Computed values

Crystal	Symmetry	Case	Method	Remark	Result
La6Sc3Pd2Ir10Sb9	C2	middle pair	r2SCAN meta-GGA	-	density of states within about 0.4 eV of the Fermi energy 0.625 states/eV per atom; E(pair) − E(isolated defects) 0.076 eV
AgIn₂Sr	Cmcm, #63	neutral Ag vacancy defect, 32-atom simulation cell	r2SCAN+SOC	-	density of states within about 0.4 eV of the Fermi energy 0.387 states/eV per atom
ZrTi5Ga2C2	Amm2	-	DFT (PBEsol)	-	density of states within about 0.4 eV of the Fermi energy 0.692 states/eV per atom; Γ-point frequency of the computational cell's topmost phonon branch 624.8 1/cm; mixing energy relative to Ti₃GaC and Zr₃GaC in the Cmcm structure 10.80 meV/atom
GaIr₂SiSr₂	P4mm, #99	neutral Ar interstitial defect, 24-atom simulation cell	AM05	-	density of states within about 0.4 eV of the Fermi energy 0.471 states/eV per atom
AgGaSn₂	P4/mmm, #123	-	HSE06 hybrid DFT	-	density of states within about 0.4 eV of the Fermi energy 0.329 states/eV per atom
Y2HfPt3Si4	P-4m2	neutral Y vacancy, 30-atom cell	HSE06 hybrid DFT	-	density of states within about 0.4 eV of the Fermi energy 0.317 states/eV per atom
Th3Pt4	R-3	Ir substituting for Pt (site 3 of 3), 12.5% Ir	HSE06 hybrid DFT	-	density of states within about 0.4 eV of the Fermi energy 0.494 states/eV per atom
Au₂Ni₆Pb₅Sn₇	Pm, #6	-	HSEsol	-	density of states within about 0.4 eV of the Fermi energy 0.345 states/eV per atom
C₈NbSi₇	P4̄m2, #115	neutral Nb vacancy defect, 64-atom simulation cell	r2SCAN-L	-	density of states within about 0.4 eV of the Fermi energy 0.132 states/eV per atom
GeRhSi₂Sr	I4mm, #107	-	MGGAC	-	density of states within about 0.4 eV of the Fermi energy 0.357 states/eV per atom
NbSi₆Ta₃V₆	Amm2, #38	Ta-site Sn (next to 5 Si, 2 Ta and 8 V), 1/6 substitution	HSE06 hybrid DFT	-	density of states within about 0.4 eV of the Fermi energy 0.441 states/eV per atom
TaW₂	I4/mmm, #139	-	optB88-vdW	-	density of states within about 0.4 eV of the Fermi energy 0.424 states/eV per atom
GaRuScZr	P4mm, #99	Sc-site Cd, 1/8 substitution	r2SCAN meta-GGA	-	density of states within about 0.4 eV of the Fermi energy 0.344 states/eV per atom
Ti2Ru3Ga	P-3m1	In substituting for Ga, 1 in 6	TM	-	density of states within about 0.4 eV of the Fermi energy 0.586 states/eV per atom
CaNi₂O₆Ru	R3, #146	Ru-site In, 1/4 substitution	DFT (PBEsol)	doubtful	density of states within about 0.4 eV of the Fermi energy 0.529 states/eV per atom; spin polarization around the Fermi energy -1.43 %; total spin magnetic moment of the cell 2.292 μ_B; largest local magnetic moment (spin contribution) 1.059 μ_B
BaCuPt	P6̄m2, #187	neutral Pt-on-Cu antisite defect, 24-atom simulation cell	r2SCAN meta-GGA	-	density of states within about 0.4 eV of the Fermi energy 0.401 states/eV per atom